DFT-PBEsol gives Cd₅SnS₂Te₄ in Cm (fixed SnGe₅S₂Te₄ cell) a density of states within about 0.4 eV of the Fermi level of 0.220 states/eV per atom.
DFT-PBEsol gives Cs₄AsI in R-3m (remark: doubtful: it relaxed to a cell whose proportions differ from the given one's by over 8%) a density of states within about 0.4 eV of the Fermi level of 0.624 states/eV per atom.